At the r2SCAN+rVV10 level, the reaction SiH3CH3(g) → SiH2CH3* + H* (dissociative adsorption; SiH2CH3 goes to the C atom and H to the Si atom) at two bonded surface atoms (bare Si and bare C) on 4H-SiC(11-20) (rest of the surface covered with H) (1.07 nm² supercell) (remark: charges from the smooth valence density) shows a Bader charge of the reacting C atom at the transition state of -2.65 e and a Bader charge of the reacting H atom at the transition state of -0.76 e.

At the r2SCAN+rVV10 level, the etch step CHF3(g) → CHF2 (on 1 As) + F (on 1 Ga) (CHF3 breaking its C-F bond) on bare GaAs(110) slab (1.35 nm² surface cell) (remark: charges from the smooth valence density) shows a Bader charge of the reacting C atom at the transition state of 1.52 e and a Bader charge of the reacting F atom at the transition state of -0.69 e.